{"compound": "rhombohedral Nb2CN", "space_group": "R-3m", "system": "point defect C_i^×, 28-atom supercell, elemental reference states", "method": "LDA", "remark": "doubtful: it includes the strain energy of another functional's geometry", "E_form [eV]": 4.51}
{"compound": "γ-GaSe", "system": "point defect V_Ga^× (site 2 of 2), (0001) biaxial strain ε = -1.5%, 28-atom cell, Se-rich limit", "method": "PET-OMAD-S+D3(BJ) (machine-learned potential)", "E_form [eV]": 0.96}
{"compound": "monoclinic ordered Sn0.2Si0.8", "space_group": "Cm", "system": "point defect O_i^×, Si-rich limit, 30-atom supercell", "method": "vdW-DF-C09", "remark": "doubtful: it includes the strain energy of another functional's geometry", "E_form [eV]": -3.09}
{"compound": "Ge2Si", "space_group": "Pmn21", "system": "neutral Ge vacancy (next to 4 Si), 24-atom cell, Ge-rich", "method": "AM05", "remark": "doubtful: it includes the strain energy of another functional's geometry", "E_form [eV]": 2.61}
{"compound": "Sc3InN4", "space_group": "I4/mmm", "system": "neutral Sc vacancy (site 2 of 2), 32-atom cell, from the pure elements", "method": "MACE-MPA-0 (machine-learned potential)", "E_form [eV]": 7.93}
{"compound": "cubic SrTiO3", "space_group": "Pm-3m", "system": "point defect V_Ti^×, 40-atom supercell, elemental reference states", "method": "SevenNet-l3i5+D3(BJ) (machine-learned potential)", "E_form [eV]": 14.81}
{"compound": "orthorhombic NbW3Se8", "space_group": "Pmm2", "system": "point defect V_Se^× (site 1 of 4), 24-atom supercell, elemental reference states", "method": "PET-MAD-S 1.6 (machine-learned potential)", "remark": "doubtful: it includes the strain energy of another functional's geometry", "E_form [eV]": 3.52}
{"compound": "monoclinic ordered PtGe0.25Si0.75", "space_group": "Pm", "system": "point defect C_i^×, 32-atom supercell, elemental reference states", "method": "PBE", "remark": "doubtful: it includes the strain energy of another functional's geometry", "E_form [eV]": 3.60}